Simulation summary

hexagonal Kr [P6_3/mmc], at 8 GPa | SevenNet-l3i5+D3(BJ) (machine-learned potential) | volume per atom: 33.1 Å³ per atom